First-principles data

Task: estimate the RPBE//rev-vdW-DF2 result for the reaction CuO(dmap)* → CuO* + dmap* on Cu(111) (dmap: 1-dimethylamino-2-propoxide).
Answer: intrinsic activation energy of the surface step, from the adsorbed reactant 0.89 eV

Q: What does rev-vdW-DF2 give for the reaction AlH(N(CH3)2)* → Al(N(CH3)2)* + H* on Al-terminated θ-CuAl2(001) (remark: this method missed its lab check)?
A: The intrinsic activation energy of the surface step, from the adsorbed reactant is 0.83 eV.

Q: What does RPBE//rev-vdW-DF2 give for the reaction cyclo[CH2CH2CH2CHCHCH]* → chd* + H* on Si-terminated C54-TiSi2(111) (chd: 1,3-cyclohexadiene)?
A: The intrinsic activation energy of the surface step, from the adsorbed reactant is 0.98 eV.

Task: estimate the optB88-vdW//rev-vdW-DF2 result for the dissociation step *CHCO → *CH + *CO on the (110) facet of Mo (remark: the same calculation in rev-vdW-DF2 missed its lab check).
Answer: intrinsic activation energy of the surface step, from the adsorbed reactant 0.75 eV

Q: What does RPBE//rev-vdW-DF2 give for the decomposition step of surface-bound cyclic C(CHCH)CHCHCHCHCH to cyclic C(CHC)CHCHCHCHCH plus adsorbed H on Ru(10-15)?
A: The intrinsic activation energy of the surface step, from the adsorbed reactant is 0.53 eV.

Task: estimate the rev-vdW-DF2 result for the reaction HCO(a) → CH(a) + O(a) on IrSi(011), Si termination, b < a < c axis convention (remark: this method missed its lab check).
Answer: intrinsic activation energy of the surface step, from the adsorbed reactant 1.26 eV

Task: estimate the rev-vdW-DF2 result for Ta(NH2)(HF)F3* → Ta(NH2)F3* + HF* on the N-terminated ε-TaN(10-11) surface (remark: this method missed its lab check; freeing the products takes more than this barrier; a reactant or product has no intact minimum).
Answer: intrinsic activation energy of the surface step, from the adsorbed reactant 0.11 eV

Task: estimate the RPBE//rev-vdW-DF2 result for transfer of one H atom from adsorbed cyclo[C(CH2CH3)CH2CH2CH2CH2] to the surface, giving cyclo[C(CH2CH3)CH2CH2CH2CH]*, on the aluminum-terminated (100) facet of RuAl.
Answer: intrinsic activation energy of the surface step, from the adsorbed reactant 1.08 eV

Q: What does optB88-vdW//rev-vdW-DF2 give for the reaction Mo((CH3)3CN)2(N(CH3)2)N* → Mo((CH3)3CN)2N* + N(CH3)2* on Mo/N-terminated β-Mo2N(001) (remark: the same calculation in rev-vdW-DF2 missed its lab check; the program warned about an electronic state)?
A: The intrinsic activation energy of the surface step, from the adsorbed reactant is 0.74 eV.

Q: What does rev-vdW-DF2 give for the surface reaction CH3C(O)NC_ads → CH2C(O)NC_ads + H_ads on single-crystal Ni(111) (remark: this method missed its lab check)?
A: The intrinsic activation energy of the surface step, from the adsorbed reactant is 1.35 eV.

Task: estimate the r2SCAN+rVV10//rev-vdW-DF2 result for the reaction Al(EtCp)(CH3)* → Al(EtCp)* + CH3* on Al/Co-terminated CoAl(110) (remark: the same calculation in rev-vdW-DF2 missed its lab check; a much lower path may exist; the slab's lower magnetic state isn't used).
Answer: intrinsic activation energy of the surface step, from the adsorbed reactant 1.53 eV

Task: estimate the rev-vdW-DF2 result for loss of one H atom from adsorbed SiHI2 to the surface, forming SiI2* and H*, on Si-terminated CoSi2(111) (remark: this method missed its lab check).
Answer: intrinsic activation energy of the surface step, from the adsorbed reactant 0.33 eV

Q: What does r2SCAN+rVV10//rev-vdW-DF2 give for the reaction Rh(MeCp)(chd)* → Rh(cyclo[CH2CHCHCHCHCH])(MeCp)* + H* on Rh(111) (chd: 1,3-cyclohexadiene) (remark: the same calculation in rev-vdW-DF2 missed its lab check; the slab's lower magnetic state isn't used)?
A: The intrinsic activation energy of the surface step, from the adsorbed reactant is 0.77 eV and the apparent activation energy relative to the gas-phase reactant is -0.96 eV.

Q: What does r2SCAN+rVV10//rev-vdW-DF2 give for the reaction cyclo[C(CH2)CCHCHCH]* → cyclo[C(CH)CCHCHCH]* + H* on Si-terminated PtSi(011) (axes b < a < c) (remark: the same calculation in rev-vdW-DF2 missed its lab check)?
A: The intrinsic activation energy of the surface step, from the adsorbed reactant is 1.38 eV.

Q: What does rev-vdW-DF2 give for the reaction CH3N(CH)CH3* → CH3N(CH)CH2* + H* on Ir(111) (remark: this method missed its lab check)?
A: The intrinsic activation energy of the surface step, from the adsorbed reactant is 0.86 eV.

Task: estimate the r2SCAN+rVV10//rev-vdW-DF2 result for the reaction CCCCC* → CCCC* + C* on Al/Ni-terminated NiAl(110) (remark: the same calculation in rev-vdW-DF2 missed its lab check).
Answer: intrinsic activation energy of the surface step, from the adsorbed reactant 1.54 eV

Task: estimate the optB88-vdW//rev-vdW-DF2 result for CH3C(C)CH dissociation into CH3CC and CH on the Al-terminated (110) surface of γ-TiAl (remark: the same calculation in rev-vdW-DF2 missed its lab check).
Answer: intrinsic activation energy of the surface step, from the adsorbed reactant 0.52 eV

Q: What does RPBE//rev-vdW-DF2 give for the reaction SiFI3* → SiFI2* + I* on Ru/Si-terminated CsCl-type RuSi(110) (remark: the saddle is mainly another motion than the bond's breaking; the reactant is unbound in this method, so this means little)?
A: The intrinsic activation energy of the surface step, from the adsorbed reactant is 0.17 eV.

Q: What does optB88-vdW//rev-vdW-DF2 give for the reaction Al(N(CH3)2)(MeCp)* → Al(MeCp)* + N(CH3)2* on Al/Sc-terminated Al3Sc(111) (remark: the same calculation in rev-vdW-DF2 missed its lab check)?
A: The intrinsic activation energy of the surface step, from the adsorbed reactant is 0.71 eV.

Task: estimate the RPBE//rev-vdW-DF2 result for the dissociation of adsorbed WCl into adsorbed W and Cl on W(110).
Answer: intrinsic activation energy of the surface step, from the adsorbed reactant 0.77 eV

Q: What does RPBE//rev-vdW-DF2 give for the reaction SiHCl3* → SiHCl2* + Cl* on Si-terminated TiSi(210) (axes b < c < a) (remark: the barrier may be too low, as DFT didn't follow the whole path)?
A: The intrinsic activation energy of the surface step, from the adsorbed reactant is 0.20 eV and the apparent activation energy relative to the gas-phase reactant is -0.01 eV.

Task: estimate the RPBE//rev-vdW-DF2 result for the splitting of CHCHC* into CHC* and CH* on the tetragonal WSi2(112) surface with silicon as the outermost layer (remark: a much lower path may exist).
Answer: intrinsic activation energy of the surface step, from the adsorbed reactant 2.45 eV

Q: What does rev-vdW-DF2 give for the dissociation of CH2NH2* into CHNH2* and H* on the Si-terminated HfSi(210) surface (lattice parameters b < c < a) (remark: this method missed its lab check)?
A: The intrinsic activation energy of the surface step, from the adsorbed reactant is 0.78 eV.

Q: What does RPBE//rev-vdW-DF2 give for scission of surface-bound CH3C(CH3)N into surface-bound CH3CN and CH3 on the N/Ti termination of TiN(100)?
A: The intrinsic activation energy of the surface step, from the adsorbed reactant is 1.68 eV.

Q: What does RPBE//rev-vdW-DF2 give for the reaction Co(EtCp)2* → Co(cyclo[C(CHCH3)CHCHCHCH])(EtCp)* + H* on Co(0001) (remark: the reactant is unbound in this method, so this means little; the top lies below the separated reactants or products)?
A: The intrinsic activation energy of the surface step, from the adsorbed reactant is 0.98 eV.

Task: estimate the RPBE//rev-vdW-DF2 result for the surface reaction SiF4_ads → SiF3_ads + F_ads on NiSi(111), Ni/Si termination.
Answer: intrinsic activation energy of the surface step, from the adsorbed reactant 0.93 eV and apparent activation energy relative to the gas-phase reactant 1.02 eV

Q: What does rev-vdW-DF2 give for the elementary step SiH3SiHSiH3* → SiH3SiH* + SiH3* over silicon-terminated ZrSi2(021) indexed with c < a < b (remark: this method missed its lab check; an earlier saddle may be higher)?
A: The intrinsic activation energy of the surface step, from the adsorbed reactant is 0.44 eV.

Q: What does r2SCAN+rVV10//rev-vdW-DF2 give for the reaction ring-C6* → chain-C6* on Al/Rh-terminated RhAl(110) (chain-C6: a chain of bare carbon atoms, ring-C6: a ring of bare carbon atoms) (remark: the same calculation in rev-vdW-DF2 missed its lab check)?
A: The intrinsic activation energy of the surface step, from the adsorbed reactant is 0.40 eV.

Q: What does optB88-vdW//rev-vdW-DF2 give for the reaction Al(CH3)Br* → Al(CH3)* + Br* on Al-terminated Al3Ti(110) (remark: the same calculation in rev-vdW-DF2 missed its lab check; the top lies below the separated reactants or products)?
A: The intrinsic activation energy of the surface step, from the adsorbed reactant is 0.14 eV.